{"formula": "Bi₂MnFeO₆", "sg": "R3", "case": "-1.5% (0001) biaxial strain", "xc": "LDA", "magnetic moment per atom [Bohr magnetons per atom]": 0.70}
{"formula": "Ag2NiO2F", "sg": "P-3m1", "xc": "r²SCAN", "magnetic moment per atom [Bohr magnetons per atom]": 0.17}